Q: What does PET-OMat-S (machine-learned potential) give for Mg2GdLi (I4/mmm) (remark: doubtful)?
A: The ΘD (elastic) is 188.8 K.

Task: estimate the PBEsol+D3(BJ) result for cubic TiO₂ (Fd3̄m).
Answer: ΘD (elastic) 352.6 K
Experiment gives TiO2 (rutile, P42/mnm) a Debye temperature of 758 K (single crystal, calorimetric, low-temperature limit, helium range).

Task: estimate the DFT-r2SCAN result for hexagonal NbKS₂ (P6̄m2).
Answer: ΘD (elastic) 422.1 K

Q: What does DFT-r2SCAN give for CaMgV2O7 (C2)?
A: The ΘD (elastic) is 424.2 K.

Q: What does DFT-r2SCAN give for monoclinic ordered AgInS₁.₅Te₀.₅ (C2)?
A: The ΘD (elastic) is 188.6 K.

Task: estimate the DFT-PBEsol result for trigonal Sn₂SrTe₃ (P3̄m1).
Answer: ΘD (elastic) 212.2 K

Task: estimate the PET-OMat-S (machine-learned potential) result for orthorhombic GaB₂As₂Sb (Imm2).
Answer: ΘD (elastic) 372.7 K

Task: estimate the DFT-r2SCAN result for monoclinic Al₄La₃Ge₂ (C2/m).
Answer: ΘD (elastic) 374.3 K

Q: What does DFT-PBEsol give for monoclinic WMnPb₂O₆ (P2₁/c) (remark: not the ground state)?
A: The ΘD (elastic) is 272.4 K.

Task: estimate the DFT-PBEsol result for orthorhombic Pd₃SrGe (Imma).
Answer: ΘD (elastic) 251.0 K

Q: What does MACE-MPA-0 (machine-learned potential) give for monoclinic SnInCd₂ (P2₁/m)?
A: The ΘD (elastic) is 96.91 K.

Q: What does DFT-HSE06 give for orthorhombic Mo₄NiNb (Cmmm) (constrained to the NbWMo₄ lattice)?
A: The ΘD (elastic) is 333.7 K.